Calculated properties

Task: estimate the r2SCAN result for interstitial H near the a-SiO<sub>2</sub>/a-InGaZnO<sub>4</sub> interface (1.9 Å from interface 2 in a-InGaZnO<sub>4</sub>, bonded to 1 O for q = +1 and to 1 O for q = -1) (remark: one site in one model; shallow levels aren't counted).
Answer: equilibrium charge state over the entire bandgap of amorphous InGaZnO<sub>4</sub> 1 e